First-principles data

Crystal, Case, Functional, Remark, Result
c-Si, "substitutional S dopant paired with Ni in an interstitial position (S_{Si}–Ni_{i}), μ_tot(q = +2) = 0 μB, μ_tot(q = +1) = 1 μB", HISS, such values missed their lab check, luminescence band width at 0 K for capture of an electron by the defect with charge +2 0.07 eV; emission linewidth at 0 K for hole capture by the +1 charge state 0.17 eV
the reaction Co(iPr-amd)2(g) + 2 SiH3CH3(g) → CoSi2(s) + 2 CH3CCH(g) + 4 CH3CN(g) + 2 C2H4(g) + 9 H2(g), "iPr-amd: N,N'-diisopropylacetamidinate", optB88-vdW//rev-vdW-DF2, "this method missed its lab check, putting depositions too far uphill", E_elec(products) − E_elec(reactants) 10.53 eV; Gibbs free energy of reaction at 200 °C and 1 bar partial pressure of each gas -1.00 eV; Gibbs free energy of reaction at 300 °C and 1 bar partial pressure of each gas -2.99 eV; Gibbs free energy of reaction at 400 °C and 1 bar partial pressure of each gas -4.98 eV